First-principles data

r2SCAN run on Nb3S4 (No. 176) finished: modulus of rigidity = 52 GPa, E-modulus = 133 GPa